Calculated properties

| Crystal | Symmetry | System | Functional | Remark | Result |
|---|---|---|---|---|---|
| TiAlO3 | R-3 | +1.5% biaxial strain in the (0001) plane, other dimensions held | HSE | - | largest local spin magnetic moment μ_spin 0.864 Bohr magnetons |
| InMnGaCl6 | P312 | - | HSE | - | largest local spin magnetic moment μ_spin 4.547 Bohr magnetons |
| CrGaF6 | P-3, No. 147 | - | HSE | - | largest local spin magnetic moment μ_spin 2.861 Bohr magnetons; energy per atom referenced to the R-3 atomic arrangement 0.614 meV per atom |
| TiCo | Pm-3m, No. 221 | uniaxial [111] strain of -3.6% | vdW-DF | doubtful | largest local spin magnetic moment μ_spin 0.786 Bohr magnetons |